According to DFT-r2SCAN, Co4YGe6 [I-42m, No. 121] has an average net Bader charge per Y atom of 1.73 e, an average net Bader charge per Co atom of -0.34 e and an average net Bader charge per Ge atom of -0.06 e. At the DFT-r2SCAN level, LiScPdAl [F-43m] shows an average net Bader charge per Li atom of 0.82 e, an average net Bader charge per Sc atom of 1.52 e, an average net Bader charge per Pd atom of -2.62 e and an average net Bader charge per Al atom of 0.28 e. At the DFT-r2SCAN level, La3Ni2Zn2 [C2/m] shows an average net Bader charge per La atom of 1.20 e, an average net Bader charge per Ni atom of -0.92 e and an average net Bader charge per Zn atom of -0.88 e. According to r2SCAN+rVV10, NaGeCl3 [P21/c, No. 14] has an average net Bader charge per Na atom of 0.89 e, an average net Bader charge per Ge atom of 1.16 e and an average net Bader charge per Cl atom of -0.68 e. At the DFT-r2SCAN level, RhNiTa2 [I4/mmm, No. 139] shows an average net Bader charge per Ta atom of 0.93 e, an average net Bader charge per Ni atom of -0.65 e and an average net Bader charge per Rh atom of -1.21 e. According to DFT-r2SCAN, Zn3Pd8La3 [C2/m, No. 12] has an average net Bader charge per La atom of 1.59 e, an average net Bader charge per Pd atom of -0.67 e and an average net Bader charge per Zn atom of 0.19 e. According to DFT-r2SCAN, In7Au4Ba3 [C2/m, No. 12] has an average net Bader charge per Ba atom of 1.25 e, an average net Bader charge per Au atom of -1.12 e and an average net Bader charge per In atom of 0.10 e. According to DFT-r2SCAN, NiZnSn [F-43m] has an average net Bader charge per Ni atom of -0.57 e, an average net Bader charge per Zn atom of 0.25 e and an average net Bader charge per Sn atom of 0.32 e. According to DFT-r2SCAN, CuFe4Ta [F-43m, No. 216] has an average net Bader charge per Ta atom of 1.10 e, an average net Bader charge per Fe atom of -0.23 e and an average net Bader charge per Cu atom of -0.17 e. According to r2SCAN+U, CuAg3F6 [P21/c, No. 14] has an average net Bader charge per Ag atom of 0.95 e, an average net Bader charge per Cu atom of 1.44 e and an average net Bader charge per F atom of -0.72 e. According to DFT-r2SCAN, RuV [Pmma, No. 51] has an average net Bader charge per V atom of 1.09 e and an average net Bader charge per Ru atom of -1.09 e. According to DFT-r2SCAN, Pd2SrSb [Pna21, No. 33] has an average net Bader charge per Sr atom of 1.40 e, an average net Bader charge per Pd atom of -0.63 e and an average net Bader charge per Sb atom of -0.14 e. At the r2SCAN+rVV10 level, C15H17CuN5O [P21, No. 4] shows an average net Bader charge per Cu atom of 1.12 e, an average net Bader charge per C atom of 0.16 e, an average net Bader charge per O atom of -1.19 e, an average net Bader charge per N atom of -0.61 e and an average net Bader charge per H atom of 0.05 e. According to DFT-r2SCAN, SrAl3 [P63/mmc] has an average net Bader charge per Sr atom of 1.30 e and an average net Bader charge per Al atom of -0.43 e. At the r2SCAN+U level, Rb2FeGeF6 [Immm] shows an average net Bader charge per Rb atom of 0.91 e, an average net Bader charge per Fe atom of 1.59 e, an average net Bader charge per Ge atom of 1.55 e and an average net Bader charge per F atom of -0.82 e. According to r2SCAN+U, Fe3NiBa4O12 [R-3m, No. 166] has an average net Bader charge per Ba atom of 1.62 e, an average net Bader charge per Ni atom of 1.49 e, an average net Bader charge per Fe atom of 1.93 e and an average net Bader charge per O atom of -1.14 e. At the r2SCAN+rVV10 level, Ca2AgCs3Cl9 [P-3m1, No. 164] shows an average net Bader charge per Cs atom of 0.88 e, an average net Bader charge per Ag atom of 0.89 e, an average net Bader charge per Ca atom of 1.58 e and an average net Bader charge per Cl atom of -0.74 e. At the DFT-r2SCAN level, AuAgSe [Cmcm, No. 63] shows an average net Bader charge per Ag atom of 0.38 e, an average net Bader charge per Au atom of -0.06 e and an average net Bader charge per Se atom of -0.32 e. According to r2SCAN+rVV10, C5H12CuN2O4 [P-1, No. 2] has an average net Bader charge per N atom of -0.10 e, an average net Bader charge per H atom of 0.04 e, an average net Bader charge per Cu atom of 1.15 e, an average net Bader charge per C atom of 0.28 e and an average net Bader charge per O atom of -0.70 e. At the DFT-r2SCAN level, Al3La2Li [R-3m, No. 166] shows an average net Bader charge per Li atom of 0.83 e, an average net Bader charge per La atom of 0.99 e and an average net Bader charge per Al atom of -0.93 e. According to DFT-r2SCAN, MnCo2Al3 [P4/mmm] has an average net Bader charge per Mn atom of -0.75 e, an average net Bader charge per Co atom of -2.15 e and an average net Bader charge per Al atom of 1.69 e. At the DFT-r2SCAN level, NpLiS2 [I41/amd, No. 141] shows an average net Bader charge per Li atom of 0.92 e, an average net Bader charge per Np atom of 1.87 e and an average net Bader charge per S atom of -1.39 e. At the r2SCAN+U+rVV10 level, Cr2O5 [Pmmn, No. 59] shows an average net Bader charge per Cr atom of 2.15 e and an average net Bader charge per O atom of -0.86 e. According to r2SCAN+rVV10, In2Se2S [C2/m, No. 12] has an average net Bader charge per In atom of 1.25 e, an average net Bader charge per Se atom of -0.75 e and an average net Bader charge per S atom of -1.01 e. At the r2SCAN+U level, Cr2MnAsO8 [Cmmm, No. 65] shows an average net Bader charge per Mn atom of 2.05 e, an average net Bader charge per Cr atom of 2.02 e, an average net Bader charge per As atom of 2.91 e and an average net Bader charge per O atom of -1.12 e. At the DFT-r2SCAN level, Ba2Ag12Sb7 [P-3] shows an average net Bader charge per Ba atom of 1.33 e, an average net Bader charge per Ag atom of -0.07 e and an average net Bader charge per Sb atom of -0.26 e. According to r2SCAN+U+rVV10, SnVCl6 [P-31c] has an average net Bader charge per Sn atom of 2.08 e, an average net Bader charge per V atom of 1.49 e and an average net Bader charge per Cl atom of -0.59 e. At the r2SCAN+U level, FeMgSi4O10 [P4/ncc, No. 130] shows an average net Bader charge per Mg atom of 1.78 e, an average net Bader charge per Fe atom of 1.48 e, an average net Bader charge per Si atom of 3.35 e and an average net Bader charge per O atom of -1.67 e. At the r2SCAN+rVV10 level, CaSr2S3 [Immm, No. 71] shows an average net Bader charge per Sr atom of 1.51 e, an average net Bader charge per Ca atom of 1.53 e and an average net Bader charge per S atom of -1.52 e. According to r2SCAN+rVV10, ordered Rb0.5K0.5S [P-62m, No. 189] has an average net Bader charge per Rb atom of 0.79 e, an average net Bader charge per K atom of 0.81 e and an average net Bader charge per S atom of -0.80 e. At the DFT-r2SCAN level, pyrochlore In2Pt2O7 shows an average net Bader charge per Pt atom of 1.66 e, an average net Bader charge per In atom of 1.97 e and an average net Bader charge per O atom of -1.04 e. At the DFT-r2SCAN level, ZnPd3Y2 [P63/mmc, No. 194] shows an average net Bader charge per Y atom of 1.60 e, an average net Bader charge per Pd atom of -1.05 e and an average net Bader charge per Zn atom of -0.04 e.